Simulation summary

| formula | space group | case | theory | work function [eV] |
|---|---|---|---|---|
| TiWGe2Si2 | F222 | (110) surface, 4.1 Å film | LDA | 4.28 |
| orthorhombic TiW | Cmmm | (010)-oriented surface, 4.5 Å film | GGA-PBEsol | 4.74 |